Compound & Case & Functional & Remark & Result \\
\hline
InGaZnO$_4$ (space group R3m) with 6.25% B substitution on the Ga sublattice (7.7×10²⁰ cm⁻³) & Ga and Zn ordered into separate layers, periodic C$_{1h}$ impurity centers in the neutral charge state, lattice vectors from r2SCAN before doping, SOC off & DFT-r2SCAN & not checked against measurements & ΔE$_C$ on doping (host-core aligned) -0.018 eV; spectral weight retained by the conduction band edge 95 %; boron character of the conduction band edge 0.5 % \\
Ti-doped Zn$_2$SnO$_4$ (P$_{4122}$), 12.5% Ti_Zn, 3.1×10²¹ cm⁻³ & charge-neutral periodic doping, site bonded to 6 oxygen atoms, cell fixed to the undoped r2SCAN lattice, no spin-orbit interaction & LAK on r2SCAN geometries & not checked against measurements; dopant states pin the Fermi level, so the carrier count is an estimate & ΔE$_C$ on doping (host-core aligned) 0.003 eV; spectral weight retained by the conduction band edge 94 %; titanium character of the conduction band edge 2.1 %; CBM spin splitting (minority − majority) 0.034 eV \\
2H-stacked MoS$_2$ (P63/mmc) in which tin substitutes for 4.17% of the molybdenum atoms (impurity density 7.7×10²⁰ cm⁻³) & no SOC, bulk layered, periodic neutral dopants at the undoped r2SCAN+rVV10 lattice constants, mm2 site & r2SCAN on r2SCAN+rVV10 geometries & not checked against measurements; another form is close in energy, and other methods may prefer it; its carriers are neither clearly free nor bound & ΔE$_C$ on doping (host-core aligned) 0.003 eV; spectral weight retained by the conduction band edge 84 %; tin character of the conduction band edge 1.3 %; CBM spin splitting (minority − majority) 0.093 eV \\
heavily magnesium-doped 4H-SiC (P6_3mc) with 1.56% silicon-site substitution (7.6×10²⁰ cm⁻³) & neutral dopants periodically arranged on quasi-cubic sites (4 C neighbors, symmetry 3m), undoped lattice constants from r2SCAN, SOC omitted & TASK on r2SCAN geometries & not checked against measurements; another form is close in energy, and other methods may prefer it & ΔE$_C$ on doping (host-core aligned) 0.042 eV; spectral weight retained by the conduction band edge 99 %; magnesium character of the conduction band edge 0.2 %; CBM spin splitting (minority − majority) 0.003 eV \\